Computed values

* amorphous In-Ga-Zn oxide (In:Ga:Zn = 4:2:3), O atom (bonded to 2 Ga and 1 Zn; to 2 Ga and 2 Zn without the defect; 3.10 Å from the defect) at an O vacancy (charge 0; the missing O was bonded to 1 In, 1 Ga and 2 Zn; nearest metals Ga at 1.7 Å, Zn at 1.9 Å, Zn at 2.0 Å, In at 2.9 Å and Ga at 3.2 Å): r2SCAN (remark: not checked against measurements; a learned potential made the glass; with the core hole its sign may differ) O 1s BE shift (initial state only) vs. mean O BE of the defect-free film 0.68 eV, initial-state O 1s core-level binding energy shift relative to the same atom in the defect-free structure -0.11 eV
* Si (elemental silicon), substitutional zinc atom, charge 0, spin 1, about C3v symmetry, nucleus: Si with 4 Si at 2.33 to 2.36 Å, 3.95 Å from the atom with the most spin, mean of 3 alike: HSE06 (remark: the ground state is unsure; sensitive to the k-mesh; the isotropic part lacks core polarization) isotropic HFCC of ²⁹Si 3.33 MHz, silicon-29 dipolar hyperfine coupling constant (A∥ − A$_{iso}$)/2 -0.74 MHz
* the second intermediate in the aqueous cleavage of the Si-O bond of Si(OSiH3)3-OSiH3 (a cluster model of SiO2) by water, 3 further explicit waters, in pure water, associative path; at this point: adduct: ωB97M-V/SMD//B3LYP-D4 WBI of the Si–O bond to the leaving group 0.48, IAO net charge q(Si) of the central atom 1.85 e, net atomic charge of the leaving O from IAO population analysis -0.97 e
* tetragonal (P42/nmc) ZrO2 with Al on 12.5% of the cation sites and Ta on 12.5% of the cation sites, stress-free, one quasi-random Zr24Al4Ta4O64 cell: r²SCAN+rVV10 (remark: the tetragonal cell is distorted, and is tetragonal only on average) average Bader charge of Al 2.59 e, average Bader charge of Zr 2.69 e, average Bader charge of Ta 3.03 e, average Bader charge of O -1.36 e
* tetragonal (P42/nmc) Hf0.5Zr0.5O2 with Al on 3.12% of the cation sites, Sc on 3.12% of the cation sites and compensating vacancies on 1.56% of the O sites, stress-free, one quasi-random Hf15Zr15AlScO63 cell: r2SCAN (remark: not checked against measurements; the tetragonal cell is distorted, and is tetragonal only on average) orientationally averaged ε$_∞$ 4.81
* InGaZnO$_4$ (amorphous), Zn atom (bonded to 4 O; 3.81 Å from the defect) at an O vacancy (charge 0; the missing O was bonded to 1 In, 1 Ga and 1 Zn; nearest metals In at 1.6 Å, Ga at 1.7 Å, Zn at 2.2 Å, Zn at 3.0 Å and Ga at 3.6 Å): LAK on r²SCAN geometries (remark: such values missed their lab check; a learned potential made the glass) ⁶⁷Zn NMR quadrupolar coupling parameter C_Q 19.8 MHz
* gas-phase reaction [Y(OH)3]2 → 2 Y(OH)3: a collision-limit estimate on CCSD(T)//PBE0-D3(BJ) (remark: not checked against measurements) log10 k$_∞$ (s⁻¹), upper bound, 200 °C -12.2, log10 k$_∞$ (s⁻¹), upper bound, 300 °C -6.9, log10 k$_∞$ (s⁻¹), upper bound, 400 °C -3.1
* Ru(0001) (clean surface), reaction MoO2Cl2 → MoO2Cl* + Cl* at a full inhibitor layer of acetic acid (bound by AcOH → C2H3O2* + ½ H2; 7.6 per nm²), less one molecule per cell,, 1.57 nm² cell, gas at 10 Pa: transition-state theory on optB88-vdW//r²SCAN+rVV10 (remark: not checked against measurements; from a constrained structure, not a true saddle; the adsorbed precursor is ionized, so this holds only at about one per cell; the top may be a constrained point on the way into the layer; with estimated vibrations) decadic logarithm of the rate coefficient in s⁻¹ for reaction out of the adsorbed state at 400 °C 9.9
* GaAs (gallium monoarsenide), tantalum at the gallium position: HSE06 FWHM at 300 K of the luminescence from electron capture by a centre of charge +1 0.19 eV
* O at the Rh(111)/TiN(111) coincidence interface with Ti-terminated TiN, one solute atom per 1.00 nm², matched at 16:13 surface cells, rotated by 13.9°, TiN strained by -0.4% and -0.4%: r2SCAN (remark: not checked against measurements; an idealized interface, with no sites tried inside the TiN; the conductor would break within itself first) E$_{seg}$^FS, interstitial solute from bulk Rh to the Rh fracture surface (negative = bound) -3.22 eV
* ScIr3Si7 (R-3c), r2SCAN structure: r²SCAN + Boltzmann transport with a constant mean free path (remark: not checked against measurements; its Fermi surface is small, so slight doping could change this greatly) transverse orbital magnetoresistance Δρ/ρ at Bλ = 100 T nm (averaged over three axes) 2.4 %, transverse orbital magnetoresistance Δρ/ρ at Bλ = 1000 T nm (averaged over three axes) 170 %, orbital Δρ/ρ (B ∥ I, three-axis average, Bℓ = 100 T nm) 0.46 %, orbital Δρ/ρ (B ∥ I, three-axis average, Bℓ = 1000 T nm) 11 %
* GaN (wurtzite), Zn content 33.3% and Ta content 16.7% of cation sites, stress-free, one quasi-random Ga24Zn16Ta8N48 cell, uniform polarization reversal through the layered hexagonal structure: r²SCAN+rVV10 (remark: not checked against measurements) switching barrier E$_b$ 210.1 meV per formula unit, total energy change on polarization reversal with the dopant configuration frozen -6.9 meV per formula unit, P$_s$ along c (ΔP/2) 122.3 μC/cm²
* AlCl3 adsorbed on α-cristobalite SiO2(101) with 4.9 NH2 per nm², coverage 0.61 per nm², intact: CCSD(T)-corrected RPA+rSE//r²SCAN+rVV10 (remark: not checked against measurements; counts from the monomer, though the vapour can be largely dimers; the surface is metastable, as it has a lower form) adsorption energy, negative when adsorption is favourable -2.25 eV
* 5-layer stack of MoS2 in AbA CaC AbA BcB CbC stacking, sites lettered from the bottom, anions in capitals: rev-vdW-DF2 (remark: not checked against measurements) change in average atomic-site electrostatic potential from layer 1 to layer 2 (numbered from the bottom up) 70.1 mV, change in average atomic-site electrostatic potential from layer 2 to layer 3 (numbered from the bottom up) -61.8 mV, change in average atomic-site electrostatic potential from layer 3 to layer 4 (numbered from the bottom up) -63.3 mV, change in average atomic-site electrostatic potential from layer 4 to layer 5 (numbered from the bottom up) -10.3 mV
* zincblende aluminum monophosphide, iron at the aluminum position: r²SCAN with HSE06 band edges (remark: less sure for a partly filled d or f shell; this method missed its lab check) (0/−) CTL above the VBM 1.54 eV, (0/−) CTL below the CBM 0.74 eV
* InGaZnO4 (R3m) with Al on 25% of the Zn sites (3.1×10²¹ cm⁻³), crystal with Ga and Zn in separate layers, periodic array of neutral dopants, at the undoped r2SCAN lattice, no spin-orbit coupling: HSE06 on r²SCAN geometries (remark: not checked against measurements) band velocity renormalization v/v$_{undoped}$ at the Fermi surface (corrected for Brillouin-zone folding) 1.03, spectral weight retained by the unfolded band at E$_F$ 97 %, Al contribution to the band at the Fermi level 0.9 %, replaced-atom character of the undoped band at the Fermi surface 2.0 %
* bare Cu(111), reaction HfCp2Cl2 → Hf(C5H5)2Cl* + Cl* (HfCp2Cl2 = dichlorobis(cyclopentadienyl)hafnium), 0.88 nm² cell, gas at 10 Pa: transition-state theory on optB88-vdW//r²SCAN+rVV10 (remark: r2SCAN+rVV10 missed its lab check on sticking probabilities; the product can fall back, so it assumes a further step that takes 1 s) log10 of net reaction events per site per second at 150 °C, disregarding competing reactions -8.2, log10 of net reaction events per site per second at 250 °C, disregarding competing reactions -9.2, log10 of net reaction events per site per second at 350 °C, disregarding competing reactions -9.8, log10 of net reaction events per site per second at 450 °C, disregarding competing reactions -10.3
* amorphous In-Ga-Zn oxide (In:Ga:Zn = 2:1:1), Zn atom (with a share of the trapped electrons; neighbours O at 1.93, 2.01 and 2.22 Å; nearest metal Ga at 2.37 Å; 4.56 Å from the defect) at an O vacancy holding one H (charge -1; as H on metal; the missing O was bonded to 3 In and 1 Ga; nearest metals In at 1.8 Å, In at 2.4 Å, Ga at 2.6 Å, In at 3.5 Å and In at 3.6 Å): r2SCAN (remark: not checked against measurements; a learned potential made the glass; it may ionize in a larger cell; metals trap two of the electrons, and in HSE06 such forms are almost never as stable as charge +1; includes a lasting rearrangement of the glass; without the cell's charged background, about 0.2 eV higher per unit of positive charge; with the core hole its sign may differ) Zn 1s BE shift (initial state only) vs. mean Zn BE of the defect-free film 0.42 eV, initial-state Zn 1s core-level binding energy shift relative to the same atom in the defect-free structure 0.48 eV
* HfO$_2$ (polar orthorhombic Pca2₁) doped with Ca on 3.12% of the cation sublattice and charge-balanced by vacancies on 1.56% of O sites, (001) film at -3% biaxial strain, one quasi-random Hf31CaO63 cell: HSE06 on r²SCAN+rVV10 geometries (remark: not checked against measurements) calculated bandgap energy (counting any defect levels) 5.23 eV
* a-InZnO (In:Zn = 1:5), Zn atom (bonded to 5 O at 1.96 to 2.39 Å), defect-free, quenched sample 2: r2SCAN (remark: such values missed their lab check; a learned potential made the glass; the sign means little, as η is near 1) ⁶⁷Zn NMR quadrupolar coupling parameter C_Q -14.5 MHz, asymmetry parameter η of the electric field gradient tensor 0.90
* aqueous [Si(C2O4)(OH)3]⁻, trigonal bipyramidal, singlet, ligand bound by 2 carboxyl O; ligand, in any protonation state: oxalate: B3LYP-D4/C-PCM with 12 explicit outer waters Si–O(ligand carboxyl) bond distance (mean) 1.822 Å, average Si–O(hydroxide) bond length 1.675 Å, no. of H-bonds donated to outer H₂O 3, number of solute–outer water hydrogen bonds with the solute as acceptor 6
* TaAl3 (I4/mmm), D022 structure, in tension along [001], other stresses relaxed: r2SCAN relative change in volume ΔV/V$_0$ under 15% tensile strain 12.0 %
* GeSi3 (P-4m2), interstitial Cu, an ordered alloy: r²SCAN with HSE06 band edges (remark: a lower state may be missing; less sure for a partly filled d or f shell; may be too deep; only probably shallow; this method missed its lab check) (+/0) CTL above the VBM 0.77 eV, (+/0) CTL below the CBM 0.15 eV
* Pb2ZrTiO6 (R3m), Ce on Pb's site, on the 3a site with 9 O neighbours at a mean 2.77 Å: r2SCAN QTAIM charge of the Ce atom with the defect in the +2 charge state 2.40 e, QTAIM charge of the Ce atom with the defect in the +1 charge state 2.17 e